First-principles data

With DFT-LDA, we obtain for Mg2ZnCdSe4 (Cm, no. 8) ((010) biaxial strain, ε∥ = +3%, ε⊥ = 0) an energy relative to the unstrained cell of 16.93 meV/atom and a mean in-plane stress, positive in tension of 3.367 GPa.

With GGA-PBEsol, we obtain for Na2InAlSeS3 (P1, no. 1) a transverse speed of sound in a polycrystal of 1.819 km/s and an elastic Debye temperature of 208.4 K.

Calculations on Sr2AuP (R-3m) with HSE06 hybrid DFT yield a calculated band gap of 0.84 eV.

Calculations on In3B2As5 (Imm2, no. 44) with DFT-LDA (remark: doubtful: the gap is so narrow that the bands may be crossed or inverted) yield a calculated smallest direct gap of 0.077 eV.